{"formula": "Cu", "sg": "Fm-3m", "case": "Cl-P pair (Cl on Cu's site and P on Cu's site), 108-site supercell, 3.09 Å apart, on lattice sites 2.53 Å apart, sharing no host neighbours", "xc": "PBEsol on rescaled r2SCAN geometries", "remark": "the same calculation in r2SCAN missed its lab check on indium's pairs in Cu and Ag", "binding energy of the complex (positive if association is favoured) [eV]": 0.162}